Simulation summary

Measurements on K2Hg3Se4 (orthorhombic, Pbcn) find a density of 6.42 g/cm³ (153 K, X-ray density). We ran r2SCAN+rVV10 on K2Hg3Se4 (space group Ibam, no. 72) and found that its crystal density is 6.34 g/cm³, its ΔE vs. competing phases is 10 meV per atom and its cohesive energy per atom is 2.34 eV per atom. In the lab, K0.5Na0.5NbO3 (alloy, Amm2) shows a density of 4.46 g/cm³ (hot-pressed, dense ceramic). When KNaNb2O6 (space group R3, no. 146) is calculated with r2SCAN+rVV10, the crystal density is 4.56 g/cm³, the ΔE vs. competing phases is 16 meV per atom and the cohesive energy per atom is 6.06 eV per atom. When WMnP2 (space group P-3m1, no. 164) is calculated with r²SCAN, the crystal density is 9.06 g/cm³, the ΔE vs. competing phases is 54 meV per atom, the cohesive energy per atom is 4.95 eV per atom and the total DOS at the Fermi energy is 0.38 per eV per atom. When K2AgNbO4 (space group Amm2, no. 38) is calculated with r²SCAN, the crystal density is 4.34 g/cm³ and the cohesive energy per atom is 4.85 eV per atom. When LiPd4H3 (space group Immm) is calculated with r²SCAN, the crystal density is 8.85 g/cm³, the ΔE vs. competing phases is 29 meV per atom, the cohesive energy per atom is 3.33 eV per atom and the total DOS at the Fermi energy is 0.26 per eV per atom. We ran r²SCAN on BiCd2O2(AsO4) (space group Cmc21) and found that its crystal density is 7.09 g/cm³, its ΔE vs. competing phases is -26 meV per atom and its cohesive energy per atom is 3.84 eV per atom. We ran r²SCAN on Sr3Zn3Sb4 (space group I-43d, no. 220) and found that its crystal density is 5.87 g/cm³, its ΔE vs. competing phases is 68 meV per atom and its cohesive energy per atom is 2.75 eV per atom. When LiSrIn (space group Pnma, no. 62) is calculated with PBE, the crystal density is 4.08 g/cm³, the ΔE vs. competing phases is 4 meV per atom, the cohesive energy per atom is 2.17 eV per atom and the total DOS at the Fermi energy is 0.32 per eV per atom.